First-principles data

| Crystal | System | Method | Remark | Result |
|---|---|---|---|---|
| van der Waals stack of 4 WS2 monolayers in the order AbA, BcB, CaC, BcB | stacking written from the bottom layer up, anion sites capitalized | HSE06 on r2SCAN+rVV10 geometries | not checked against measurements | valence band maximum relative to the vacuum above (at Γ) -5.534 eV; share of the valence band maximum on layer 1 from the bottom 7 %; share of the valence band maximum on layer 2 from the bottom 35 %; share of the valence band maximum on layer 3 from the bottom 46 %; share of the valence band maximum on layer 4 from the bottom 12 %; conduction band minimum relative to the vacuum above (at K) -3.851 eV |
| 4L WSe2 (AbA-CaC-BcB-CbC) | stacking written from the bottom layer up, anion sites capitalized | HSE06 on r2SCAN+rVV10 geometries | not checked against measurements | valence band maximum relative to the vacuum above (at Γ) -5.227 eV; share of the valence band maximum on layer 1 from the bottom 17 %; share of the valence band maximum on layer 2 from the bottom 47 %; share of the valence band maximum on layer 3 from the bottom 30 %; share of the valence band maximum on layer 4 from the bottom 6 %; conduction band minimum relative to the vacuum above (at 0.53 of the way from Γ to K) -3.565 eV |